Calculated properties

BiAsO3 (Cc) by r²SCAN+D4 (remark: without LO-TO splitting) -> top zone-centre optical mode 731 cm⁻¹